Relaxed structures from a DFT study of Pb on Al's site in Ga7AlAs8 (F-43m)

They can include metastable forms and reference structures, such as a clean host or a free molecule. Learned potentials proposed many of the starting structures, and made any amorphous part.

A periodic cell (Al3As32Ga28Pb, charge +1), relaxed in r2SCAN:
64
Lattice="0 11.3396 0 -11.3396 0 0 0 0 11.3396" pbc="T T T"
Ga -8.512 2.824 0
Al -11.338 5.661 -0.001
As -7.092 1.405 1.404
As -1.411 1.419 1.411
As -9.931 4.244 1.404
As -4.25 4.251 1.407
As -7.086 7.086 1.407
As -1.392 7.106 1.39
As -9.918 9.924 1.411
As -4.23 9.945 1.39
Ga -8.506 0.001 2.829
Ga -2.826 0.008 2.826
Ga -11.335 2.83 2.829
Ga -5.647 2.796 2.794
Ga -2.779 5.647 2.777
Ga -8.539 5.687 2.795
Ga -11.327 8.508 2.825
Ga -5.689 8.558 2.777
As -7.203 4.132 4.148
As -4.101 7.235 4.098
As -9.935 1.401 4.246
As -1.409 4.251 4.25
As -7.086 9.927 4.25
As -1.39 9.945 4.228
As -4.251 1.409 4.251
As -9.927 7.085 4.252
Ga -2.795 2.796 5.648
Pb -5.64 5.697 5.641
Ga -8.54 8.541 5.649
Ga -8.544 2.792 5.7
Ga -11.338 5.669 5.668
Ga -2.778 8.557 5.686
Al -11.338 11.338 5.672
Ga -5.666 11.337 5.667
As -7.091 1.4 7.089
As -1.404 1.404 7.091
As -9.935 4.244 7.09
As -1.409 7.087 7.085
As -9.932 9.933 7.091
As -4.248 9.927 7.085
As -4.15 4.131 7.204
As -7.206 7.186 7.205
Ga -2.83 0.002 8.506
Ga -5.703 2.791 8.543
Ga -0.002 2.824 8.51
Ga -8.545 5.633 8.544
Ga -2.794 5.686 8.539
Ga -11.334 8.505 8.506
Ga -5.65 8.541 8.538
Ga -8.511 11.334 8.511
As -9.925 1.411 9.924
As -4.249 1.4 9.935
As -7.091 4.245 9.935
As -1.403 4.244 9.932
As -9.936 7.087 9.936
As -4.252 7.084 9.924
As -7.091 9.932 9.932
As -1.413 9.923 9.916
Ga -2.83 2.829 11.334
Ga -5.667 5.67 11.335
Ga -8.507 8.506 11.334
Ga -2.828 8.508 11.326
Al -5.675 11.338 11.338
Ga 0 11.336 11.337

A periodic cell (Al3As32Ga28Pb, charge -1), relaxed in r2SCAN:
64
Lattice="0 11.3396 0 -11.3396 0 0 0 0 11.3396" pbc="T T T"
Al -0.039 5.667 0.032
Ga -2.835 8.501 0.002
Al -5.668 11.297 0.032
As -7.101 1.383 1.343
As -9.952 4.233 1.342
As -1.419 1.408 1.406
As -4.242 4.249 1.381
As -7.088 7.094 1.382
As -1.451 7.076 1.438
As -9.928 9.918 1.405
As -4.261 9.885 1.439
Ga -5.667 2.768 2.718
Ga -8.569 5.669 2.717
Ga -8.507 0.007 2.807
Ga -11.33 2.83 2.808
Ga -0.014 8.502 2.822
Ga -2.834 11.321 2.822
Ga -2.888 5.672 2.868
Ga -5.664 8.447 2.869
As -7.251 4.085 3.922
As -9.969 1.367 4.233
As -4.241 1.429 4.225
As -1.399 4.255 4.226
As -9.907 7.094 4.225
As -7.082 9.937 4.227
As -1.449 9.886 4.249
As -4.331 7.004 4.319
Ga -5.661 0.012 5.649
Ga -8.521 2.814 5.571
Ga -2.73 2.767 5.644
Ga -11.323 5.675 5.65
Ga -2.885 8.451 5.649
Ga -8.57 8.605 5.644
Al -0.039 11.299 5.653
Pb -5.977 5.359 5.983
As -7.06 1.464 7.047
As -9.869 4.275 7.048
As -1.359 1.378 7.081
As -1.399 7.093 7.072
As -4.243 9.936 7.073
As -9.959 9.977 7.08
As -3.917 4.065 7.254
As -7.271 7.419 7.255
Ga -8.484 0.034 8.46
Ga -2.822 0.006 8.495
Ga -5.585 2.806 8.512
Ga -11.299 2.851 8.46
Ga -8.529 5.752 8.513
Ga -11.33 8.514 8.495
Ga -2.727 5.669 8.559
Ga -5.666 8.606 8.56
As -9.911 1.422 9.892
As -1.35 4.235 9.944
As -7.059 4.276 9.853
As -4.239 7.094 9.893
As -1.418 9.918 9.916
As -7.099 9.985 9.944
As -4.249 1.36 9.961
As -9.976 7.087 9.962
Ga -11.333 0.004 11.32
Ga -2.821 2.827 11.312
Ga -8.481 2.853 11.277
Ga -5.663 5.675 11.309
Ga -8.509 8.516 11.312

A periodic cell (Al3As32Ga28Pb, atomic moments summing to 0.6 μB), relaxed in r2SCAN:
64
Lattice="0 11.3396 0 -11.3396 0 0 0 0 11.3396" pbc="T T T"
Al 0 5.66 0
Al -5.676 11.335 0
As -7.1 1.389 1.384
As -1.416 1.416 1.416
As -9.947 4.236 1.385
As -4.252 4.248 1.414
As -7.089 7.085 1.414
As -1.388 7.097 1.388
As -9.92 9.92 1.416
As -4.241 9.947 1.389
Ga -8.507 0 2.834
Ga -2.832 0 2.831
Ga -11.337 2.829 2.834
Ga -5.671 2.777 2.776
Ga -8.558 5.666 2.777
Ga -2.786 5.661 2.785
Ga -11.336 8.505 2.832
Ga -5.673 8.546 2.786
As -7.227 4.108 4.074
As -4.091 7.242 4.088
As -9.943 1.393 4.25
As -7.087 9.921 4.249
As -1.39 9.947 4.24
As -4.251 1.415 4.251
As -1.415 4.248 4.251
As -9.92 7.085 4.251
Ga -8.535 2.8 5.66
Ga -2.776 2.777 5.67
Ga -11.338 5.668 5.668
Pb -5.667 5.668 5.665
Ga -2.788 8.546 5.67
Ga -8.558 8.559 5.67
Ga -5.668 11.337 5.668
Al 0 11.335 5.674
As -7.083 1.422 7.082
As -1.384 1.388 7.1
As -9.912 4.253 7.082
As -1.415 7.086 7.088
As -4.249 9.92 7.087
As -9.946 9.951 7.1
As -4.075 4.108 7.227
As -7.227 7.26 7.226
Ga -8.503 0.007 8.502
Ga -2.835 0 8.506
Ga -11.33 2.834 8.501
Ga -5.661 2.8 8.534
Ga -8.535 5.676 8.534
Ga -11.336 8.502 8.507
Ga -2.777 5.665 8.557
Ga -5.671 8.559 8.556
As -9.921 1.417 9.92
As -4.25 1.392 9.943
As -1.385 4.236 9.947
As -7.082 4.253 9.912
As -9.943 7.085 9.943
As -4.251 7.085 9.919
As -1.417 9.92 9.92
As -7.101 9.951 9.946
Ga -8.502 2.834 11.329
Ga -2.835 2.829 11.336
Ga -5.668 5.669 11.337
Ga -8.508 8.502 11.336
Ga -2.832 8.505 11.336
Ga 0.001 11.338 11.337

A periodic cell (Al3As32Ga28Pb, charge -1), relaxed in r2SCAN with forces of up to 0.13 eV/Å left:
64
Lattice="0 11.3396 0 -11.3396 0 0 0 0 11.3396" pbc="T T T"
Ga -8.53 2.827 0.018
Ga -2.861 2.825 0.022
Ga -5.697 5.668 0.031
Ga -8.543 8.498 0.022
Ga -0.03 11.332 0.026
Ga -2.864 8.499 0.051
As -7.128 1.39 1.415
As -1.451 1.408 1.444
As -9.967 4.231 1.413
As -4.294 4.218 1.441
As -1.375 7.046 1.371
As -7.144 7.071 1.443
As -9.957 9.91 1.446
As -4.312 9.991 1.37
Ga -5.734 2.79 2.842
Ga -8.57 5.624 2.841
Ga -2.809 5.617 2.805
Ga -5.742 8.559 2.803
Ga -0.027 2.823 2.856
Ga -0.053 8.498 2.86
Ga -8.544 11.336 2.857
Ga -2.863 11.314 2.858
As -3.617 7.746 3.611
As -7.173 4.186 4.206
As -9.933 1.432 4.266
As -4.279 1.404 4.277
As -1.445 4.216 4.289
As -9.957 7.08 4.275
As -7.146 9.919 4.287
As -1.375 9.989 4.308
Pb -5.377 5.984 5.369
Al -11.317 0.041 5.7
Ga -8.523 2.832 5.684
Ga -2.846 2.791 5.733
Ga -0.036 5.667 5.692
Ga -8.566 8.51 5.73
Ga -2.811 8.558 5.736
Ga -5.695 11.327 5.69
As -7.112 1.41 7.108
As -1.418 1.391 7.124
As -9.946 4.248 7.104
As -1.448 7.072 7.138
As -9.968 9.938 7.123
As -4.292 9.918 7.141
As -4.212 4.186 7.171
As -7.173 7.144 7.171
Ga -5.689 2.83 8.521
Ga -0.02 2.828 8.525
Ga -8.525 5.666 8.523
Ga -0.029 8.501 8.537
Ga -8.53 11.332 8.526
Ga -2.861 11.336 8.538
Ga -2.844 5.624 8.566
Ga -5.733 8.51 8.565
As -9.95 1.406 9.946
As -4.269 1.43 9.929
As -7.108 4.246 9.943
As -9.932 7.089 9.924
As -1.415 4.231 9.963
As -4.277 7.079 9.954
As -7.127 9.938 9.964
As -1.452 9.912 9.953
Al -5.705 0.041 11.313
Al -11.318 5.657 11.315

A periodic cell (Al3As32Ga28Pb, charge -1), relaxed in r2SCAN with forces of up to 0.16 eV/Å left:
64
Lattice="0 11.3396 0 -11.3396 0 0 0 0 11.3396" pbc="T T T"
Al -0.032 5.687 0.043
Ga -2.816 8.523 0.01
Al -5.65 11.305 0.042
As -7.077 1.404 1.348
As -9.931 4.261 1.349
As -1.395 1.422 1.414
As -4.208 4.278 1.381
As -7.058 7.129 1.379
As -9.915 9.941 1.414
As -1.444 7.095 1.455
As -4.243 9.895 1.457
Ga -5.626 2.793 2.708
Ga -8.539 5.71 2.708
Ga -8.493 0.032 2.808
Ga -2.818 0.001 2.831
Ga -11.306 2.846 2.807
Ga -11.338 8.52 2.83
Ga -2.889 5.709 2.903
Ga -5.629 8.448 2.904
As -7.235 4.1 3.901
As -9.97 1.369 4.237
As -4.215 1.461 4.233
As -1.363 4.284 4.226
As -9.878 7.121 4.23
As -7.058 9.972 4.226
As -1.446 9.892 4.255
As -4.388 6.95 4.397
Ga -8.513 2.824 5.557
Ga -2.697 2.805 5.645
Ga -2.893 8.445 5.642
Ga -8.536 8.638 5.645
Ga -5.638 0.043 5.654
Ga -11.293 5.701 5.657
Al -0.034 11.304 5.662
Pb -6.141 5.195 6.139
As -9.841 4.302 7.05
As -1.337 1.41 7.087
As -7.034 1.496 7.05
As -1.367 7.129 7.074
As -9.927 10.003 7.088
As -4.208 9.972 7.072
As -3.902 4.115 7.24
As -7.221 7.435 7.239
Ga -2.787 0.031 8.504
Ga -8.452 0.068 8.468
Ga -5.539 2.826 8.528
Ga -11.273 2.887 8.466
Ga -8.514 5.8 8.525
Ga -11.304 8.549 8.503
Ga -2.701 5.711 8.555
Ga -5.626 8.639 8.552
As -9.885 1.456 9.899
As -7.035 4.307 9.855
As -1.339 4.262 9.943
As -4.216 7.121 9.896
As -1.393 9.942 9.929
As -7.075 9.999 9.941
As -4.218 1.37 9.98
As -9.968 7.12 9.982
Ga -11.304 0.032 11.325
Ga -2.788 2.844 11.323
Ga -8.45 2.888 11.284
Ga -5.639 5.696 11.313
Ga -8.493 8.55 11.322

A periodic cell (Al7As64Ga56Pb, charge +1), relaxed in r2SCAN:
128
Lattice="-11.3396 0 11.3396 0 11.3396 11.3396 -11.3396 11.3396 0" pbc="T T T"
Ga 0 -0.002 0
Ga -2.835 2.836 0.006
Ga -5.67 5.668 0.013
Ga -8.502 8.503 0.006
As -1.417 1.416 1.417
As -4.252 4.251 1.423
As -7.087 7.086 1.423
As -9.922 9.921 1.417
Ga -2.837 0.006 2.836
Ga -0.006 2.836 2.835
Ga -11.333 8.503 2.836
Ga -8.503 11.333 2.835
As -12.741 9.939 4.244
As -9.941 12.739 4.244
As -4.252 1.423 4.251
As -7.086 4.255 4.254
As -1.423 4.251 4.251
As -9.917 7.088 4.252
As -4.255 7.085 4.255
As -7.089 9.917 4.252
Ga -5.669 0.013 5.669
Ga -11.326 5.67 5.67
Al -5.67 5.668 5.67
Ga -0.013 5.668 5.669
Ga -14.131 8.548 5.693
Ga -8.505 8.504 5.677
Al -11.34 11.338 5.677
Ga -5.671 11.326 5.671
Ga -8.55 14.129 5.692
Ga -14.176 14.175 5.677
As -7.087 1.423 7.087
As -9.917 4.252 7.089
As -4.254 4.254 7.085
As -12.747 7.086 7.087
As -7.085 7.085 7.084
As -1.423 7.087 7.087
As -15.592 9.934 7.087
As -9.923 9.924 7.088
As -4.252 9.917 7.089
As -7.087 12.747 7.087
As -12.756 12.755 7.086
As -9.934 15.591 7.087
Ga -8.503 0.006 8.502
Ga -11.332 2.835 8.504
Ga -14.132 5.691 8.548
Ga -8.504 5.677 8.504
Ga -16.985 8.548 8.548
Ga -11.333 8.51 8.509
Ga -5.678 8.504 8.504
Ga -0.006 8.503 8.502
Ga -14.17 11.348 8.51
Ga -8.511 11.334 8.51
Ga -2.835 11.333 8.504
Ga -5.691 14.129 8.55
Ga -17.003 14.176 8.503
Ga -11.348 14.169 8.51
Ga -14.176 17.003 8.503
Ga -8.55 16.985 8.55
As -9.923 1.415 9.923
As -12.739 4.245 9.939
As -7.089 4.252 9.916
As -15.591 7.086 9.934
As -9.925 7.088 9.924
As -4.253 7.088 9.916
As -18.435 9.939 9.937
As -12.756 9.925 9.922
As -7.089 9.924 9.922
As -1.417 9.921 9.922
As -4.245 12.738 9.942
As -15.594 12.756 9.923
As -9.924 12.757 9.923
As -12.757 15.592 9.923
As -7.087 15.59 9.933
As -9.939 18.436 9.939
Ga -8.504 2.836 11.332
Al -11.34 5.677 11.341
Ga -5.671 5.67 11.325
Ga -14.169 8.512 11.347
Ga -8.511 8.511 11.331
Ga -2.837 8.503 11.333
Al -17.001 11.337 11.338
Ga -11.341 11.341 11.34
Al -5.678 11.337 11.34
Ga -14.17 14.169 11.331
Ga -8.511 14.169 11.348
Al -11.338 17 11.338
As -9.938 4.245 12.74
As -7.088 7.087 12.746
As -4.245 9.938 12.741
As -18.435 12.737 12.736
As -15.593 15.593 12.745
As -12.737 18.435 12.737
As -12.756 7.087 12.755
As -15.592 9.923 12.758
As -9.923 9.925 12.755
As -12.756 12.758 12.756
As -7.087 12.755 12.755
As -9.924 15.592 12.757
Ga -8.547 5.692 14.132
Ga -5.693 8.547 14.131
Ga -16.986 14.127 14.127
Ga -14.128 16.986 14.127
Ga -14.175 5.676 14.175
Ga -17.004 8.503 14.176
Ga -11.348 8.512 14.168
Ga -14.169 11.334 14.169
Ga -8.511 11.349 14.169
Ga -11.333 14.17 14.17
Ga -5.677 14.175 14.175
Ga -8.504 17.003 14.175
As -18.542 15.47 15.473
As -15.47 18.544 15.47
As -9.935 7.087 15.59
As -12.759 9.923 15.591
As -7.087 9.934 15.591
As -15.594 12.745 15.593
As -9.925 12.756 15.593
As -12.746 15.593 15.593
Ga -14.176 8.503 17.003
Ga -8.547 8.547 16.984
Al -11.338 11.336 17.001
Ga -14.128 14.127 16.986
Ga -8.504 14.176 17.003
Pb -17.009 17.013 17.009
As -9.937 9.937 18.435
As -12.736 12.737 18.435
As -15.473 15.471 18.541
As -18.549 18.547 18.55

A periodic cell (Al7As64Ga56Pb, charge -1), relaxed in r2SCAN:
128
Lattice="-11.3396 0 11.3396 0 11.3396 11.3396 -11.3396 11.3396 0" pbc="T T T"
As -1.417 1.423 1.417
As -4.253 4.258 1.416
As -7.087 7.091 1.416
As -9.921 9.928 1.415
Ga -2.833 0.004 2.831
Ga -11.336 8.51 2.831
As -12.724 9.959 4.247
As -9.944 12.738 4.248
As -4.255 1.42 4.252
As -7.084 4.257 4.251
As -1.418 4.258 4.251
As -9.922 7.089 4.251
As -4.254 7.088 4.253
As -7.086 9.924 4.25
Ga -14.133 8.549 5.647
Ga -2.832 2.835 5.667
Al -5.669 5.671 5.668
Ga -8.505 8.507 5.669
Al -11.333 11.346 5.672
Ga -8.536 14.145 5.654
As -7.085 1.42 7.083
As -9.921 4.257 7.084
As -4.252 4.256 7.084
As -12.766 7.084 7.081
As -7.084 7.09 7.083
As -1.418 7.092 7.085
As -15.594 9.917 7.083
As -9.924 9.924 7.088
As -4.252 9.925 7.085
As -12.756 12.757 7.086
As -7.085 12.761 7.082
As -9.922 15.595 7.084
Ga -8.504 0.004 8.503
Ga -11.336 2.837 8.502
Ga -5.666 2.836 8.503
Ga -14.128 5.652 8.549
Ga -8.503 5.675 8.501
Ga -2.832 5.67 8.504
Ga -17.027 8.547 8.542
Ga -11.341 8.499 8.498
Ga -5.671 8.508 8.503
Ga -14.176 11.337 8.497
Ga -8.502 11.34 8.5
Ga -11.338 14.174 8.498
Ga -8.548 17.021 8.543
Ga -5.662 14.125 8.551
As -9.919 1.422 9.92
As -7.086 4.258 9.92
As -15.595 7.086 9.912
As -9.925 7.087 9.921
As -4.252 7.091 9.921
As -12.759 9.92 9.919
As -7.087 9.926 9.923
As -1.416 9.927 9.919
As -15.59 12.757 9.92
As -9.923 12.757 9.921
As -12.754 15.591 9.921
As -7.087 15.595 9.918
As -12.721 4.25 9.955
As -18.428 9.96 9.952
As -4.247 12.727 9.954
As -9.951 18.432 9.951
Ga -11.338 0.006 11.335
Ga -14.173 2.837 11.338
Ga -8.504 2.838 11.336
Al -11.332 5.672 11.343
Ga -5.667 5.672 11.339
Ga -19.843 8.511 11.337
Ga -14.176 8.498 11.335
Ga -8.503 8.502 11.334
Ga -2.832 8.511 11.335
Al -17.004 11.347 11.342
Ga -11.339 11.336 11.337
Al -5.671 11.341 11.339
Ga -14.176 14.177 11.336
Ga -8.5 14.175 11.336
Al -11.338 17.005 11.337
As -9.941 4.252 12.734
As -4.247 9.957 12.725
As -18.429 12.739 12.731
As -12.723 18.434 12.723
As -12.754 7.088 12.751
As -7.087 7.089 12.758
As -15.589 9.926 12.751
As -9.921 9.921 12.757
As -12.757 12.758 12.755
As -7.087 12.757 12.753
As -15.593 15.595 12.759
As -9.922 15.591 12.753
Ga -8.536 5.658 14.141
Ga -5.66 8.552 14.124
Ga -17.024 14.145 14.14
Ga -14.13 17.024 14.125
Ga -11.338 2.839 14.172
Ga -14.172 5.675 14.169
Ga -17.003 8.508 14.17
Ga -11.342 8.5 14.172
Ga -19.843 11.342 14.171
Ga -14.176 11.338 14.174
Ga -8.501 11.342 14.172
Ga -11.339 14.177 14.174
Ga -5.671 14.174 14.168
Ga -8.505 17.008 14.17
As -18.57 15.456 15.448
As -15.416 18.617 15.397
As -9.919 7.09 15.589
As -12.752 9.928 15.589
As -7.089 9.921 15.588
As -15.593 12.764 15.589
As -9.924 12.757 15.589
As -12.763 15.595 15.591
Ga -11.336 5.674 17.006
Ga -14.171 8.51 17.002
Ga -8.547 8.547 17.016
Ga -17.006 11.342 17.005
Al -11.337 11.341 17.004
Ga -5.669 11.335 17.005
Ga -14.127 14.126 17.017
Ga -8.505 14.176 17.003
Pb -16.965 17.031 17.043
Ga -11.341 17.009 17.004
As -9.949 9.956 18.427
As -12.721 12.728 18.429
As -15.401 15.39 18.623
As -18.615 18.61 18.601
Ga -11.337 8.511 19.842
Ga -14.172 11.343 19.841
Ga -17.009 17.011 22.674

A periodic cell (Al7As64Ga56Pb, atomic moments summing to 0.6 μB), relaxed in r2SCAN:
128
Lattice="-11.3396 0 11.3396 0 11.3396 11.3396 -11.3396 11.3396 0" pbc="T T T"
Ga -5.668 5.668 0.005
Ga -8.506 8.508 0.002
As -1.418 1.417 1.416
As -4.247 4.25 1.418
As -7.087 7.089 1.417
As -9.924 9.924 1.418
Ga -2.833 0.002 2.832
Ga -5.672 2.836 2.835
Ga -8.503 5.667 2.834
Ga -11.339 8.505 2.834
As -1.418 4.25 4.247
As -7.089 9.921 4.249
As -12.731 9.95 4.248
As -9.948 12.733 4.248
As -4.251 1.418 4.25
As -7.086 4.253 4.254
As -9.921 7.088 4.251
As -4.254 7.085 4.254
Ga -5.669 0.004 5.669
Ga -8.504 2.835 5.668
Ga -2.835 2.836 5.671
Ga -11.334 5.668 5.669
Al -5.67 5.669 5.669
Ga -0.006 5.668 5.668
Ga -14.127 8.546 5.669
Ga -8.503 8.504 5.672
Al -11.337 11.34 5.676
Ga -5.668 11.332 5.668
Ga -8.545 14.131 5.67
As -7.088 1.417 7.088
As -9.922 4.25 7.09
As -4.254 4.253 7.085
As -12.752 7.085 7.087
As -7.085 7.084 7.085
As -1.418 7.09 7.087
As -15.592 9.923 7.084
As -9.922 9.921 7.087
As -4.248 9.921 7.09
As -12.759 12.756 7.085
As -7.085 12.752 7.085
As -9.926 15.591 7.085
Ga -8.507 0.003 8.507
Ga -11.34 2.833 8.506
Ga -5.668 2.835 8.504
Ga -14.132 5.668 8.545
Ga -8.505 5.672 8.504
Ga -2.835 5.668 8.502
Ga -11.334 8.504 8.505
Ga -5.673 8.504 8.503
Ga -0.002 8.508 8.505
Ga -14.173 11.341 8.504
Ga -8.504 11.334 8.504
Ga -5.669 14.132 8.544
Ga -11.343 14.171 8.504
Ga -8.547 17.007 8.548
Ga -17.007 8.548 8.55
As -9.923 1.419 9.922
As -12.731 4.249 9.947
As -7.09 4.25 9.921
As -15.591 7.084 9.925
As -9.922 7.085 9.923
As -4.252 7.089 9.921
As -18.432 9.948 9.946
As -12.756 9.921 9.921
As -7.088 9.921 9.922
As -1.419 9.924 9.923
As -4.249 12.733 9.948
As -15.594 12.755 9.92
As -9.921 12.755 9.921
As -12.757 15.592 9.919
As -7.085 15.591 9.926
As -9.947 18.432 9.945
Ga -11.34 0.002 11.339
Ga -14.171 2.834 11.339
Ga -8.507 2.833 11.339
Al -11.339 5.675 11.338
Ga -5.669 5.668 11.334
Ga -14.172 8.504 11.342
Ga -8.505 8.504 11.335
Ga -2.834 8.506 11.338
Al -17.002 11.338 11.339
Ga -11.338 11.338 11.338
Al -5.677 11.34 11.337
Ga -14.172 14.171 11.333
Ga -8.504 14.171 11.343
Al -11.337 17.002 11.337
As -9.948 4.248 12.73
As -4.249 9.951 12.729
As -18.428 12.733 12.729
As -12.731 18.428 12.729
As -12.754 7.086 12.755
As -7.086 7.084 12.753
As -15.59 9.922 12.755
As -9.921 9.92 12.757
As -12.755 12.755 12.755
As -7.085 12.756 12.758
As -15.591 15.59 12.752
As -9.92 15.591 12.757
Ga -8.547 5.668 14.13
Ga -5.669 8.548 14.127
Ga -17.007 14.131 14.132
Ga -14.131 17.007 14.131
Ga -11.34 2.833 14.17
Ga -14.173 5.674 14.173
Ga -17.005 8.505 14.173
Ga -11.342 8.504 14.173
Ga -19.845 11.34 14.172
Ga -14.172 11.334 14.172
Ga -8.504 11.341 14.174
Ga -11.333 14.171 14.172
As -18.581 15.436 15.436
As -15.431 18.587 15.431
As -9.925 7.084 15.591
As -12.755 9.921 15.59
As -7.084 9.922 15.592
As -15.591 12.751 15.591
As -9.92 12.755 15.593
As -12.751 15.59 15.591
Ga -14.174 8.505 17.005
Ga -8.551 8.549 17.008
Al -11.339 11.339 17.002
Ga -14.133 14.132 17.007
Pb -17.01 17.016 17.008
As -9.947 9.949 18.431
As -12.73 12.733 18.428
As -15.439 15.439 18.577
As -18.589 18.591 18.589
Ga -14.172 11.341 19.845

A periodic cell (Al7As64Ga56Pb, charge -1), relaxed in r2SCAN:
128
Lattice="-11.3396 0 11.3396 0 11.3396 11.3396 -11.3396 11.3396 0" pbc="T T T"
Ga -0.004 -0.001 0.003
Ga -2.832 2.83 0
Ga -8.513 8.508 0.005
As -1.425 1.411 1.423
As -4.257 4.243 1.421
As -7.095 7.082 1.42
As -9.932 9.917 1.426
Ga -0.001 2.829 2.831
Ga -2.839 5.662 2.839
Ga -5.677 8.5 2.839
Ga -8.512 11.339 2.833
As -4.256 1.406 4.256
As -1.42 4.243 4.257
As -7.092 4.251 4.259
As -9.937 7.087 4.255
As -4.257 7.082 4.258
As -7.096 9.919 4.256
As -12.693 9.992 4.284
As -9.913 12.77 4.252
Al -5.676 5.667 5.675
Ga -8.516 8.5 5.676
Ga -2.838 8.5 5.678
Ga -14.116 8.562 5.7
Ga -5.676 11.336 5.676
Al -11.298 11.382 5.676
Ga -14.182 14.166 5.677
Ga -8.506 14.169 5.668
Ga -11.341 17 5.678
As -7.092 1.411 7.092
As -9.93 4.249 7.092
As -4.26 4.251 7.091
As -12.767 7.07 7.108
As -7.091 7.083 7.09
As -1.42 7.082 7.096
As -15.612 9.909 7.11
As -9.928 9.922 7.093
As -4.256 9.919 7.097
As -12.76 12.75 7.091
As -7.094 12.751 7.096
As -9.925 15.58 7.096
Ga -8.509 5.665 8.509
Ga -11.343 8.495 8.506
Ga -5.677 8.5 8.516
Ga -0.005 8.509 8.514
Ga -14.184 11.331 8.507
Ga -8.508 11.327 8.509
Ga -2.833 11.341 8.512
Ga -17.014 14.17 8.51
Ga -11.353 14.167 8.509
Ga -14.181 17.005 8.516
Ga -8.517 17.008 8.518
As -9.925 1.419 9.925
As -7.092 4.248 9.93
As -12.744 4.252 9.943
As -15.603 7.077 9.924
As -9.923 7.086 9.925
As -4.256 7.087 9.936
As -18.432 9.939 9.946
As -12.762 9.915 9.926
As -7.093 9.922 9.929
As -1.427 9.918 9.932
As -15.594 12.753 9.924
As -9.926 12.752 9.927
As -4.253 12.772 9.91
As -12.759 15.586 9.926
As -7.096 15.58 9.926
As -9.917 18.429 9.917
Al -11.342 5.675 11.34
Ga -14.184 8.493 11.342
Ga -8.504 8.495 11.346
Al -17.007 11.338 11.344
Ga -11.342 11.332 11.344
Al -5.676 11.384 11.296
Ga -19.851 14.169 11.348
Ga -14.181 14.168 11.343
Al -11.301 17.002 11.3
Ga -5.677 17 11.341
Ga -8.508 14.168 11.353
Ga -17.011 17.005 11.353
Ga -14.176 19.844 11.37
As -9.946 4.251 12.741
As -4.282 9.993 12.69
As -18.429 12.736 12.743
As -12.695 18.391 12.695
As -12.761 7.082 12.762
As -7.106 7.068 12.77
As -15.596 9.916 12.761
As -9.924 9.914 12.764
As -12.76 12.749 12.762
As -7.091 12.749 12.76
As -15.609 15.565 12.766
As -9.926 15.586 12.758
Ga -5.697 8.564 14.115
Ga -14.121 16.969 14.122
Ga -11.34 8.493 14.185
Ga -14.182 11.333 14.183
Ga -8.505 11.33 14.185
Ga -17.049 14.149 14.177
Ga -11.341 14.168 14.182
Ga -5.677 14.166 14.182
Ga -19.868 16.967 14.174
Ga -8.516 17.005 14.18
Ga -11.371 19.844 14.176
Ga -14.176 22.655 14.175
As -14.955 19.057 14.957
As -9.922 7.076 15.604
As -12.76 9.915 15.597
As -7.107 9.907 15.613
As -15.599 12.752 15.6
As -9.923 12.752 15.594
As -18.49 15.529 15.554
As -12.764 15.565 15.609
Pb -16.708 17.329 16.704
Al -11.344 11.339 17.006
Ga -14.177 14.152 17.048
Ga -8.51 14.17 17.015
Ga -11.352 17.006 17.011
Ga -17.013 22.666 17.014
Ga -19.873 19.846 17.056
As -9.948 9.94 18.433
As -12.744 12.738 18.428
As -15.555 15.536 18.483
As -18.505 18.469 18.506
Ga -17.006 14.173 19.843
Ga -11.349 14.17 19.85
Ga -14.176 16.971 19.866
Ga -17.054 19.845 19.874
Ga -19.851 22.675 19.852

A periodic cell (Al3As32Ga28Pb, charge +1), relaxed in HSE06 with forces of up to 0.14 eV/Å left:
64
Lattice="0 11.3396 0 -11.3396 0 0 0 0 11.3396" pbc="T T T"
Ga -8.51 2.826 0.003
Ga 0.001 11.336 0
As -7.088 1.402 1.403
As -1.414 1.421 1.412
As -9.934 4.248 1.404
As -4.25 4.251 1.409
As -7.084 7.086 1.409
As -1.393 7.097 1.392
As -9.914 9.922 1.412
As -4.239 9.943 1.392
Ga -8.506 0.002 2.832
Ga -2.826 0.004 2.826
Ga -11.334 2.829 2.832
Ga -5.651 2.799 2.796
Ga -2.785 5.649 2.785
Ga -8.536 5.685 2.797
Ga -11.331 8.51 2.825
Ga -5.687 8.55 2.784
As -4.123 7.213 4.124
As -4.249 1.411 4.247
As -7.186 4.149 4.164
As -1.41 4.251 4.249
As -9.924 7.087 4.247
As -7.084 9.926 4.249
As -1.392 9.943 4.239
As -9.933 1.403 4.252
Ga -2.798 2.798 5.649
Pb -5.645 5.691 5.646
Ga -8.537 8.539 5.648
Al -11.337 -0.001 5.674
Ga -5.667 0 5.664
Ga -8.539 2.797 5.698
Ga -11.336 5.669 5.664
Ga -2.784 8.551 5.687
As -7.088 1.403 7.088
As -1.405 1.403 7.088
As -9.933 4.247 7.088
As -1.409 7.084 7.083
As -9.933 9.931 7.088
As -4.252 9.926 7.082
As -4.162 4.148 7.186
As -7.188 7.174 7.187
Ga -2.833 0 8.505
Ga -5.699 2.797 8.539
Ga -0.002 2.825 8.509
Ga -8.539 5.637 8.539
Ga -2.798 5.686 8.536
Ga -11.336 8.504 8.505
Ga -5.65 8.538 8.537
Ga -8.51 11.334 8.509
As -9.923 1.413 9.924
As -4.251 1.402 9.931
As -7.089 4.246 9.932
As -1.404 4.247 9.931
As -9.934 7.085 9.931
As -4.249 7.086 9.925
As -7.089 9.932 9.931
As -1.413 9.924 9.916
Al -5.673 -0.001 11.335
Ga -2.833 2.83 11.332
Al -11.337 5.663 11.335
Ga -5.667 5.669 11.336
Ga -8.506 8.503 11.332
Ga -2.827 8.51 11.331
